Zn$_{2}$Cd$_{2}$La$_{4}$SbP$_{3}$O$_{4}$ (Fmm2, orthorhombic); r²SCAN (remark: doubtful: it includes the strain energy of another functional's geometry); energy of mixing from La2CdZnSb2O2 and La2CdZnP2O2 in the P-4m2 structure: 13.23 meV/atom